C$_{24}$H$_{28}$N$_4$O$_{14}$ (No. 1) | r²SCAN+rVV10 | C 2p electron count per atom (filled states) 2.4 | occupied C 2p band centre relative to the VBM -6.17 eV | H 1s electron count per atom (filled states) 0.5 | occupied H 1s band centre relative to the VBM -7.06 eV | O 2p electron count per atom (filled states) 4.6 | occupied O 2p band centre relative to the VBM -4.71 eV
Sc2IrPd3Sn4 (P-4m2) | r²SCAN | Sn 5s electron count per atom (filled states) 1.4 | normalized first moment of the occupied Sn 5s projected density of states about E$_F$ -8.00 eV | Sn 5p electron count per atom (filled states) 2.9 | normalized first moment of the occupied Sn 5p projected density of states about E$_F$ -3.39 eV
Ca$_3$Zn$_4$Sn$_4$ (No. 71) | r²SCAN | Zn 3d electron count per atom (filled states) 10 | normalized first moment of the occupied Zn 3d projected density of states about E$_F$ -7.98 eV | Sn 5s electron count per atom (filled states) 1.7 | normalized first moment of the occupied Sn 5s projected density of states about E$_F$ -7.83 eV | Sn 5p electron count per atom (filled states) 4.0 | normalized first moment of the occupied Sn 5p projected density of states about E$_F$ -2.71 eV
C$_8$H$_{10}$ClN$_3$O$_2$ (No. 2) | r²SCAN+rVV10 | N 2p electron count per atom (filled states) 3.7 | occupied N 2p band centre relative to the VBM -5.32 eV | Cl 3p electron count per atom (filled states) 5.7 | occupied Cl 3p band centre relative to the VBM -0.16 eV